When ordered CaCuP$_{0.5}$As$_{0.5}$ in P-6m2 (uniaxial [1-100] strain of +1.6%) is calculated with GGA-PBEsol (remark: without LO-TO splitting), the highest zone-center phonon frequency is 277 cm-1.
When Ge$_2$N$_2$O in Cmc2$_1$ ((001) biaxial strain, ε$_∥$ = +1.6%, ε$_⊥$ = 0) is calculated with HSE06, the calculated smallest direct gap is 4.308 eV.
We ran optB86b-vdW on BaScMg$_2$In$_2$ intermetallic in P-3m1 and found that its formation energy is -0.31 eV/atom.
When ordered HgS$_{0.5}$Se$_{0.5}$ in Pmc2$_1$ is calculated with PET-OMat-S+D3(BJ) (machine-learned potential), the lowest optical phonon at the zone centre (negative if imaginary) is 18.71 cm⁻¹.
When BaSrAgBi in F-43m is calculated with SCAN, the calculated band gap is 0.17 eV.
We ran WC on Na$_2$O$_7$P$_2$Pt$_2$S in Cm (remark: doubtful: the cell and its end members may not have kept one structure) and found that its energy of mixing from NaPtPS4 and NaPtPO4 in the I4/mcm structure is 13.93 meV/atom.
When Co$_3$Al$_2$ intermetallic in R-3m is calculated with GGA-PBEsol, the volume is 12.4 Å³/atom.
We ran SevenNet-0 (machine-learned potential) on NbNi$_4$Ga intermetallic in C2/m (biaxially strained by +1% in the (010) plane) and found that its energy relative to the unstrained cell is 0.807 meV/atom and its mean in-plane stress, positive in tension is 1.005 GPa.
When HfTi$_2$Te$_6$ (hafnium titanium telluride) in P-31m (biaxially strained by -1% in the (0001) plane) is calculated with r2SCAN+D3(BJ), the density of states within about 0.2 eV of the Fermi level is 0.397 states/eV per atom, the energy relative to the unstrained cell is 1.892 meV/atom and the mean in-plane stress, positive in tension is -0.993 GPa.
When Ni2In-type CaH2 in P63/mmc (started as P63/mmc) is calculated with GGA-PBEsol, the formation energy is -0.58 eV/atom. When CaH2 (Pnma) is measured, the formation enthalpy is -44.5 kcal/mol, or -0.643 eV/atom (298 K).
We ran rVV10 on Sn4S7Te in Pm and found that its formation energy is -0.42 eV/atom.
When Be2ZnSe3 in Cc (+2.4% biaxial strain in the (001) plane) is calculated with r²SCAN, the static dielectric constant is 8.6.
We ran OFR2 on Al3BAs3Sb in P3m1 and found that its calculated band gap is 0.00 eV.
When AgTlS (silver thallium sulfide) in P-6m2 is calculated with mBJ (remark: doubtful), the hole mass (harmonic mean over directions) is 0.341 m_e.
We ran BEEF-vdW on ordered Mg$_{0.5}$Cd$_{0.5}$S$_{0.25}$Te$_{0.75}$ in Cm (biaxially strained by -2.4% in the (001) plane) and found that its volume is 32.2 Å³/atom.
We ran HSE06 on NbPt2Cu in Pmmm (on the lattice of WPt2Cu) and found that its calculated band gap is 0.00 eV.